Simulation summary

Within harmonic transition-state theory on r²SCAN+rVV10//rev-vdW-DF2, the surface reaction cyclo[CH(O)CH<sub>2</sub>CH<sub>2</sub>CHCHCH](ads) → cyclo[CH(O)CH<sub>2</sub>CHCHCHCH](ads) + H(ads) on Mo(110) (remark: the same calculation in rev-vdW-DF2 missed its lab check on barriers) is found to have a log10 of the forward rate constant in s⁻¹ (200 °C) of 11.6, a log10 of the forward rate constant in s⁻¹ (300 °C) of 11.8, a log10 of the forward rate constant in s⁻¹ (400 °C) of 12.0 and a log10 of the backward rate constant in s⁻¹ (300 °C, per site at unit coverages) of 5.0.
the elementary step CH<sub>3</sub>NCCH<sub>2</sub>* + * → CH<sub>3</sub>NCCH* + H* on Ru(10-11) was studied in harmonic transition-state theory on r²SCAN+rVV10//rev-vdW-DF2 (remark: the same calculation in rev-vdW-DF2 missed its lab check on barriers), where its log10 of the forward rate constant in s⁻¹ (200 °C) equals 9.8, its log10 of the forward rate constant in s⁻¹ (300 °C) equals 10.4, its log10 of the forward rate constant in s⁻¹ (400 °C) equals 10.8, its log10 of the backward rate constant in s⁻¹ (300 °C, per site at unit coverages) equals 5.2 and its log10 of the reaction probability per collision from the gas (300 °C) equals 0.0.